DFT results

Mn3Sc3S8 [C2/m] by DFT (r2SCAN) → average volume per atom 20.7 Å^3/atom
C8H10CuN4O6 [No. 2] by r²SCAN+rVV10 → m_h at 27° to the (100) plane normal 6.4 m₀, hole mass m_h at 17° off the b-axis 15 m₀
Cu2Ni3Co [No. 164] by DFT (r2SCAN) → (ρλ)_max (worst transport axis) 9.69 ×10⁻¹⁶ Ω m², current spin polarization 65 %
AgBa4 [No. 125] by DFT (r2SCAN) → Ba–Ag nearest-neighbor distance 3.61 Å